DFT results

ZrNi4Sn in F-43m, no. 216 was studied in r²SCAN, where its G-modulus equals 71 GPa and its tensile modulus equals 188 GPa.

Eu3InO in Pm-3m, no. 221 was studied in r²SCAN, where its G-modulus equals 30.2 GPa and its tensile modulus equals 76 GPa.

Within r2SCAN+rVV10, Ca4As2S in I-42d, no. 122 is found to have a G-modulus of 31 GPa and a tensile modulus of 78 GPa.

Cs2HgSe2 in Pbam was studied in r2SCAN+rVV10, where its G-modulus equals 7 GPa and its tensile modulus equals 18 GPa.